First-principles data

## OsBe4Si (F-43m), temperature: 300
Boltzmann equation in PET-MAD, on a structure that the potential relaxed and DFT didn't results
share of the lattice thermal conductivity that is tunnelling between modes at 300 K by the Boltzmann equation in a learned potential: 2.25 %
share of the heat-carrying phonons' scattering that is by four-phonon collisions at 300 K by the Boltzmann equation in a learned potential: 4.1 %
free path beyond which half of the heat is carried at 300 K by the Boltzmann equation in a learned potential: 32.5 nm
lattice thermal conductivity along a at 300 K by the Boltzmann equation in a learned potential: 17.27 W/(m K)
lattice thermal conductivity along b at 300 K by the Boltzmann equation in a learned potential: 17.27 W/(m K)
lattice thermal conductivity along c at 300 K by the Boltzmann equation in a learned potential: 17.27 W/(m K)

## PdPtS₂ (Pmmm), temperature: 300
Boltzmann equation in PET-MAD, on a structure that the potential relaxed and DFT didn't results
share of the lattice thermal conductivity that is tunnelling between modes at 300 K by the Boltzmann equation in a learned potential: 0.00 %
share of the heat-carrying phonons' scattering that is by four-phonon collisions at 300 K by the Boltzmann equation in a learned potential: 8.0 %
free path beyond which half of the heat is carried at 300 K by the Boltzmann equation in a learned potential: 133.3 nm
lattice thermal conductivity along a at 300 K by the Boltzmann equation in a learned potential: 41.14 W/(m K)
lattice thermal conductivity along b at 300 K by the Boltzmann equation in a learned potential: 55.38 W/(m K)
lattice thermal conductivity along c at 300 K by the Boltzmann equation in a learned potential: 36.83 W/(m K)

## TlCu₃In₆SiTe₁₃ (R3), temperature: 300
Boltzmann equation in PET-MAD, on a structure that the potential relaxed and DFT didn't results
share of the lattice thermal conductivity that is tunnelling between modes at 300 K by the Boltzmann equation in a learned potential: 59.00 %
share of the heat-carrying phonons' scattering that is by four-phonon collisions at 300 K by the Boltzmann equation in a learned potential: 15.0 %
free path beyond which half of the heat is carried at 300 K by the Boltzmann equation in a learned potential: 2.7 nm
lattice thermal conductivity along a at 300 K by the Boltzmann equation in a learned potential: 0.20 W/(m K)
lattice thermal conductivity along b at 300 K by the Boltzmann equation in a learned potential: 0.20 W/(m K)
lattice thermal conductivity along c at 300 K by the Boltzmann equation in a learned potential: 0.25 W/(m K)

## Ag₂CdSnTe₄ (Pc), temperature: 300
Boltzmann equation in PET-MAD, on a structure that the potential relaxed and DFT didn't results
share of the lattice thermal conductivity that is tunnelling between modes at 300 K by the Boltzmann equation in a learned potential: 8.81 %
share of the heat-carrying phonons' scattering that is by four-phonon collisions at 300 K by the Boltzmann equation in a learned potential: 22.7 %
free path beyond which half of the heat is carried at 300 K by the Boltzmann equation in a learned potential: 62.5 nm
lattice thermal conductivity along a at 300 K by the Boltzmann equation in a learned potential: 1.06 W/(m K)
lattice thermal conductivity along b at 300 K by the Boltzmann equation in a learned potential: 1.08 W/(m K)
lattice thermal conductivity along c at 300 K by the Boltzmann equation in a learned potential: 1.13 W/(m K)

## LiCu3Sn2O6 (C2/m), temperature: 300
Boltzmann equation in PET-MAD, on a structure that the potential relaxed and DFT didn't results
share of the lattice thermal conductivity that is tunnelling between modes at 300 K by the Boltzmann equation in a learned potential: 3.03 %
share of the heat-carrying phonons' scattering that is by four-phonon collisions at 300 K by the Boltzmann equation in a learned potential: 16.1 %
free path beyond which half of the heat is carried at 300 K by the Boltzmann equation in a learned potential: 57.3 nm
lattice thermal conductivity along a at 300 K by the Boltzmann equation in a learned potential: 6.05 W/(m K)
lattice thermal conductivity along b at 300 K by the Boltzmann equation in a learned potential: 4.12 W/(m K)
lattice thermal conductivity along c at 300 K by the Boltzmann equation in a learned potential: 13.38 W/(m K)

## GaAs (F4̄3m), temperature: 300
Boltzmann equation in PET-MAD, on a structure that the potential relaxed and DFT didn't results
share of the lattice thermal conductivity that is tunnelling between modes at 300 K by the Boltzmann equation in a learned potential: 0.55 %
share of the heat-carrying phonons' scattering that is by four-phonon collisions at 300 K by the Boltzmann equation in a learned potential: 12.2 %
free path beyond which half of the heat is carried at 300 K by the Boltzmann equation in a learned potential: 142.8 nm
lattice thermal conductivity along a at 300 K by the Boltzmann equation in a learned potential: 36.52 W/(m K)
lattice thermal conductivity along b at 300 K by the Boltzmann equation in a learned potential: 36.52 W/(m K)
lattice thermal conductivity along c at 300 K by the Boltzmann equation in a learned potential: 36.52 W/(m K)
measured: thermal conductivity = 46 W/(m K) (high resistivity), thermal conductivity = 0.48 W/(cm K) (rounded guide value)

## ScAuSi (F4̄3m), temperature: 300
Boltzmann equation in PET-MAD, on a structure that the potential relaxed and DFT didn't results
share of the lattice thermal conductivity that is tunnelling between modes at 300 K by the Boltzmann equation in a learned potential: 1.31 %
share of the heat-carrying phonons' scattering that is by four-phonon collisions at 300 K by the Boltzmann equation in a learned potential: 13.9 %
free path beyond which half of the heat is carried at 300 K by the Boltzmann equation in a learned potential: 117.3 nm
lattice thermal conductivity along a at 300 K by the Boltzmann equation in a learned potential: 11.99 W/(m K)
lattice thermal conductivity along b at 300 K by the Boltzmann equation in a learned potential: 11.99 W/(m K)
lattice thermal conductivity along c at 300 K by the Boltzmann equation in a learned potential: 11.99 W/(m K)

## PbBiMnO₄ (P2₁/c), temperature: 300
Boltzmann equation in PET-OMat, on a structure that the potential relaxed and DFT didn't results
share of the lattice thermal conductivity that is tunnelling between modes at 300 K by the Boltzmann equation in a learned potential: 29.72 %
share of the heat-carrying phonons' scattering that is by four-phonon collisions at 300 K by the Boltzmann equation in a learned potential: 13.1 %
free path beyond which half of the heat is carried at 300 K by the Boltzmann equation in a learned potential: 13.1 nm
lattice thermal conductivity along a at 300 K by the Boltzmann equation in a learned potential: 1.00 W/(m K)
lattice thermal conductivity along b at 300 K by the Boltzmann equation in a learned potential: 0.88 W/(m K)
lattice thermal conductivity along c at 300 K by the Boltzmann equation in a learned potential: 1.07 W/(m K)

## SrNi₄O₈ (R3̄m), temperature: 300
Boltzmann equation in PET-MAD, on a structure that the potential relaxed and DFT didn't results
share of the lattice thermal conductivity that is tunnelling between modes at 300 K by the Boltzmann equation in a learned potential: 18.51 %
share of the heat-carrying phonons' scattering that is by four-phonon collisions at 300 K by the Boltzmann equation in a learned potential: 3.6 %
free path beyond which half of the heat is carried at 300 K by the Boltzmann equation in a learned potential: 5.9 nm
lattice thermal conductivity along a at 300 K by the Boltzmann equation in a learned potential: 4.92 W/(m K)
lattice thermal conductivity along b at 300 K by the Boltzmann equation in a learned potential: 4.92 W/(m K)
lattice thermal conductivity along c at 300 K by the Boltzmann equation in a learned potential: 2.27 W/(m K)

## Zn₂InPSe₂ (P3m1), temperature: 300
Boltzmann equation in PET-MAD, on a structure that the potential relaxed and DFT didn't results
share of the lattice thermal conductivity that is tunnelling between modes at 300 K by the Boltzmann equation in a learned potential: 1.17 %
share of the heat-carrying phonons' scattering that is by four-phonon collisions at 300 K by the Boltzmann equation in a learned potential: 12.9 %
free path beyond which half of the heat is carried at 300 K by the Boltzmann equation in a learned potential: 114.9 nm
lattice thermal conductivity along a at 300 K by the Boltzmann equation in a learned potential: 14.74 W/(m K)
lattice thermal conductivity along b at 300 K by the Boltzmann equation in a learned potential: 14.74 W/(m K)
lattice thermal conductivity along c at 300 K by the Boltzmann equation in a learned potential: 12.18 W/(m K)

## CaSi8C8 (P-3m1), temperature: 300
Boltzmann equation in PET-MAD, on a structure that the potential relaxed and DFT didn't results
share of the lattice thermal conductivity that is tunnelling between modes at 300 K by the Boltzmann equation in a learned potential: 0.37 %
share of the heat-carrying phonons' scattering that is by four-phonon collisions at 300 K by the Boltzmann equation in a learned potential: 1.8 %
free path beyond which half of the heat is carried at 300 K by the Boltzmann equation in a learned potential: 102.5 nm
lattice thermal conductivity along a at 300 K by the Boltzmann equation in a learned potential: 130.44 W/(m K)
lattice thermal conductivity along b at 300 K by the Boltzmann equation in a learned potential: 130.44 W/(m K)
lattice thermal conductivity along c at 300 K by the Boltzmann equation in a learned potential: 50.67 W/(m K)

## HfW₂N₄ (Pbcn), temperature: 300
Boltzmann equation in PET-MAD, on a structure that the potential relaxed and DFT didn't results
share of the lattice thermal conductivity that is tunnelling between modes at 300 K by the Boltzmann equation in a learned potential: 1.34 %
share of the heat-carrying phonons' scattering that is by four-phonon collisions at 300 K by the Boltzmann equation in a learned potential: 4.3 %
free path beyond which half of the heat is carried at 300 K by the Boltzmann equation in a learned potential: 43.7 nm
lattice thermal conductivity along a at 300 K by the Boltzmann equation in a learned potential: 6.92 W/(m K)
lattice thermal conductivity along b at 300 K by the Boltzmann equation in a learned potential: 19.74 W/(m K)
lattice thermal conductivity along c at 300 K by the Boltzmann equation in a learned potential: 25.57 W/(m K)

## ordered Mg₀.₅Hg₀.₂₅Cd₀.₂₅S (Pmm2), temperature: 300
Boltzmann equation in PET-MAD, on a structure that the potential relaxed and DFT didn't results
share of the lattice thermal conductivity that is tunnelling between modes at 300 K by the Boltzmann equation in a learned potential: 3.53 %
share of the heat-carrying phonons' scattering that is by four-phonon collisions at 300 K by the Boltzmann equation in a learned potential: 19.2 %
free path beyond which half of the heat is carried at 300 K by the Boltzmann equation in a learned potential: 14.6 nm
lattice thermal conductivity along a at 300 K by the Boltzmann equation in a learned potential: 4.52 W/(m K)
lattice thermal conductivity along b at 300 K by the Boltzmann equation in a learned potential: 3.80 W/(m K)
lattice thermal conductivity along c at 300 K by the Boltzmann equation in a learned potential: 1.62 W/(m K)

## MgCoAlO₄ (P4₁22), temperature: 300
Boltzmann equation in PET-MAD, on a structure that the potential relaxed and DFT didn't results
share of the lattice thermal conductivity that is tunnelling between modes at 300 K by the Boltzmann equation in a learned potential: 2.04 %
share of the heat-carrying phonons' scattering that is by four-phonon collisions at 300 K by the Boltzmann equation in a learned potential: 1.8 %
free path beyond which half of the heat is carried at 300 K by the Boltzmann equation in a learned potential: 156.4 nm
lattice thermal conductivity along a at 300 K by the Boltzmann equation in a learned potential: 38.15 W/(m K)
lattice thermal conductivity along b at 300 K by the Boltzmann equation in a learned potential: 38.15 W/(m K)
lattice thermal conductivity along c at 300 K by the Boltzmann equation in a learned potential: 44.53 W/(m K)

## Cs₃BiTe₃ (P2₁3), temperature: 300
Boltzmann equation in PET-MAD, on a structure that the potential relaxed and DFT didn't results
share of the lattice thermal conductivity that is tunnelling between modes at 300 K by the Boltzmann equation in a learned potential: 47.87 %
share of the heat-carrying phonons' scattering that is by four-phonon collisions at 300 K by the Boltzmann equation in a learned potential: 12.2 %
free path beyond which half of the heat is carried at 300 K by the Boltzmann equation in a learned potential: 7.7 nm
lattice thermal conductivity along a at 300 K by the Boltzmann equation in a learned potential: 0.15 W/(m K)
lattice thermal conductivity along b at 300 K by the Boltzmann equation in a learned potential: 0.15 W/(m K)
lattice thermal conductivity along c at 300 K by the Boltzmann equation in a learned potential: 0.15 W/(m K)

## Be₇SiN₆ (C222), temperature: 300
Boltzmann equation in PET-MAD, on a structure that the potential relaxed and DFT didn't results
share of the lattice thermal conductivity that is tunnelling between modes at 300 K by the Boltzmann equation in a learned potential: 1.01 %
share of the heat-carrying phonons' scattering that is by four-phonon collisions at 300 K by the Boltzmann equation in a learned potential: 2.4 %
free path beyond which half of the heat is carried at 300 K by the Boltzmann equation in a learned potential: 62.5 nm
lattice thermal conductivity along a at 300 K by the Boltzmann equation in a learned potential: 46.89 W/(m K)
lattice thermal conductivity along b at 300 K by the Boltzmann equation in a learned potential: 62.54 W/(m K)
lattice thermal conductivity along c at 300 K by the Boltzmann equation in a learned potential: 54.29 W/(m K)

## MgZn₂O₃ (P6₃mc), temperature: 300
Boltzmann equation in PET-MAD, on a structure that the potential relaxed and DFT didn't results
share of the lattice thermal conductivity that is tunnelling between modes at 300 K by the Boltzmann equation in a learned potential: 0.42 %
share of the heat-carrying phonons' scattering that is by four-phonon collisions at 300 K by the Boltzmann equation in a learned potential: 7.5 %
free path beyond which half of the heat is carried at 300 K by the Boltzmann equation in a learned potential: 88.5 nm
lattice thermal conductivity along a at 300 K by the Boltzmann equation in a learned potential: 42.30 W/(m K)
lattice thermal conductivity along b at 300 K by the Boltzmann equation in a learned potential: 42.30 W/(m K)
lattice thermal conductivity along c at 300 K by the Boltzmann equation in a learned potential: 29.85 W/(m K)

## LiBeN (F4̄3m), temperature: 300
Boltzmann equation in PET-MAD, on a structure that the potential relaxed and DFT didn't results
share of the lattice thermal conductivity that is tunnelling between modes at 300 K by the Boltzmann equation in a learned potential: 4.51 %
share of the heat-carrying phonons' scattering that is by four-phonon collisions at 300 K by the Boltzmann equation in a learned potential: 9.5 %
free path beyond which half of the heat is carried at 300 K by the Boltzmann equation in a learned potential: 14.0 nm
lattice thermal conductivity along a at 300 K by the Boltzmann equation in a learned potential: 19.51 W/(m K)
lattice thermal conductivity along b at 300 K by the Boltzmann equation in a learned potential: 19.51 W/(m K)
lattice thermal conductivity along c at 300 K by the Boltzmann equation in a learned potential: 19.51 W/(m K)

## NaCoGe₂O₆ (Cm), temperature: 300
Boltzmann equation in PET-MAD, on a structure that the potential relaxed and DFT didn't results
share of the lattice thermal conductivity that is tunnelling between modes at 300 K by the Boltzmann equation in a learned potential: 2.59 %
share of the heat-carrying phonons' scattering that is by four-phonon collisions at 300 K by the Boltzmann equation in a learned potential: 7.8 %
free path beyond which half of the heat is carried at 300 K by the Boltzmann equation in a learned potential: 38.2 nm
lattice thermal conductivity along a at 300 K by the Boltzmann equation in a learned potential: 20.52 W/(m K)
lattice thermal conductivity along b at 300 K by the Boltzmann equation in a learned potential: 20.62 W/(m K)
lattice thermal conductivity along c at 300 K by the Boltzmann equation in a learned potential: 3.32 W/(m K)

## BaMgNiPtO6 (C2/m), temperature: 300
Boltzmann equation in PET-MAD, on a structure that the potential relaxed and DFT didn't results
share of the lattice thermal conductivity that is tunnelling between modes at 300 K by the Boltzmann equation in a learned potential: 3.49 %
share of the heat-carrying phonons' scattering that is by four-phonon collisions at 300 K by the Boltzmann equation in a learned potential: 4.1 %
free path beyond which half of the heat is carried at 300 K by the Boltzmann equation in a learned potential: 19.7 nm
lattice thermal conductivity along a at 300 K by the Boltzmann equation in a learned potential: 11.15 W/(m K)
lattice thermal conductivity along b at 300 K by the Boltzmann equation in a learned potential: 10.54 W/(m K)
lattice thermal conductivity along c at 300 K by the Boltzmann equation in a learned potential: 3.21 W/(m K)

## Li₂NiO₃ (C2/m), temperature: 300
Boltzmann equation in PET-MAD, on a structure that the potential relaxed and DFT didn't results
share of the lattice thermal conductivity that is tunnelling between modes at 300 K by the Boltzmann equation in a learned potential: 4.70 %
share of the heat-carrying phonons' scattering that is by four-phonon collisions at 300 K by the Boltzmann equation in a learned potential: 11.0 %
free path beyond which half of the heat is carried at 300 K by the Boltzmann equation in a learned potential: 26.7 nm
lattice thermal conductivity along a at 300 K by the Boltzmann equation in a learned potential: 14.67 W/(m K)
lattice thermal conductivity along b at 300 K by the Boltzmann equation in a learned potential: 13.21 W/(m K)
lattice thermal conductivity along c at 300 K by the Boltzmann equation in a learned potential: 7.61 W/(m K)

## KTiO2 (R-3m), temperature: 300
Boltzmann equation in PET-MAD, on a structure that the potential relaxed and DFT didn't results
share of the lattice thermal conductivity that is tunnelling between modes at 300 K by the Boltzmann equation in a learned potential: 4.51 %
share of the heat-carrying phonons' scattering that is by four-phonon collisions at 300 K by the Boltzmann equation in a learned potential: 9.1 %
free path beyond which half of the heat is carried at 300 K by the Boltzmann equation in a learned potential: 22.5 nm
lattice thermal conductivity along a at 300 K by the Boltzmann equation in a learned potential: 7.08 W/(m K)
lattice thermal conductivity along b at 300 K by the Boltzmann equation in a learned potential: 7.08 W/(m K)
lattice thermal conductivity along c at 300 K by the Boltzmann equation in a learned potential: 6.87 W/(m K)

## NaCu₃Ge₂O₆ (C2/m), temperature: 300
Boltzmann equation in PET-MAD, on a structure that the potential relaxed and DFT didn't results
share of the lattice thermal conductivity that is tunnelling between modes at 300 K by the Boltzmann equation in a learned potential: 2.00 %
share of the heat-carrying phonons' scattering that is by four-phonon collisions at 300 K by the Boltzmann equation in a learned potential: 10.0 %
free path beyond which half of the heat is carried at 300 K by the Boltzmann equation in a learned potential: 70.1 nm
lattice thermal conductivity along a at 300 K by the Boltzmann equation in a learned potential: 11.44 W/(m K)
lattice thermal conductivity along b at 300 K by the Boltzmann equation in a learned potential: 12.85 W/(m K)
lattice thermal conductivity along c at 300 K by the Boltzmann equation in a learned potential: 22.68 W/(m K)

## LaBi (Fm-3m), temperature: 300, grain: 50
Boltzmann equation in PET-MAD, on a structure that the potential relaxed and DFT didn't results
share of the lattice thermal conductivity that is tunnelling between modes at 300 K by the Boltzmann equation in a learned potential: 0.67 %
share of the heat-carrying phonons' scattering that is by four-phonon collisions at 300 K by the Boltzmann equation in a learned potential: 38.8 %
free path beyond which half of the heat is carried at 300 K by the Boltzmann equation in a learned potential: 32.9 nm
lattice thermal conductivity along a at 300 K by the Boltzmann equation in a learned potential: 7.66 W/(m K)
lattice thermal conductivity along b at 300 K by the Boltzmann equation in a learned potential: 7.66 W/(m K)
lattice thermal conductivity along c at 300 K by the Boltzmann equation in a learned potential: 7.66 W/(m K)